{"compound": "Ba₂ZnTaO₆(111) slab", "space_group": "Fm3̄m", "method": "DFT-r2SCAN", "E_vac − EF [eV]": 4.92}